Q: What does r²SCAN+rVV10 give for the reaction O-[C3H9Si]* + Ru(EtCp)2 → O-Ru(EtCp)* + [C3H9Si]EtCp (Ru(EtCp)2 = bis(ethylcyclopentadienyl)ruthenium) at a full inhibitor layer of hexamethyldisilazane (bound by SiMe3(NHSiMe3) + H* → SiC3H9* + SiC3H11N; 0.7 per nm²) on methylated amorphous SiO$_2$ as a model for SiOCH, with 2.8 Si–CH$_3$ nm⁻² and 1.4 OH nm⁻² (1.45 nm² of surface per supercell) (remark: not checked against measurements; from a constrained structure, not a true saddle; one patch of a glass that a learned potential made; the slab may have a lower form)?
A: The E$_{TS}$ − E(separated reactants) is 3.63 eV and the activation energy E$_a$ referenced to the adsorbed state is 4.35 eV.

Q: What does r²SCAN+rVV10 give for the reaction [C5H7O2]* + Ru(chd)(CO)3 → [C5H7O2]Ru(chd)(CO)2* + CO (Ru(chd)(CO)3 = tricarbonyl(1,3-cyclohexadiene)ruthenium) at a full inhibitor layer of acetylacetone (enol) (bound by Hacac → C5H7O2* + ½ H2; 2.5 per nm²), less one molecule per cell, on Ru(0001) (clean surface) (1.57 nm² of surface per supercell) (remark: not checked against measurements; an unconfirmed saddle)?
A: The E$_{TS}$ − E(separated reactants) is -0.45 eV and the activation energy E$_a$ referenced to the adsorbed state is 2.75 eV.

Q: What does optB88-vdW//r²SCAN+rVV10 give for the reaction [CH2O3S]H* + RuO4 → [CH2O3S]ORuO2(OH)* at a full inhibitor layer of methanesulfonic acid (bound by MeSO3H + NH2* → CH3SO3* + NH3; 3.4 per nm²) on amorphous Si3N4 with 4.3 NH2 and 4.3 NH per nm² (1.16 nm² cell) (remark: not checked against measurements; an unconfirmed saddle; its edge-sharing tetrahedra may be unusually reactive; one patch of a glass that a learned potential made; the slab has a lower form)?
A: The E$_{TS}$ − E(separated reactants) is 1.10 eV and the activation energy E$_a$ referenced to the adsorbed state is 1.71 eV.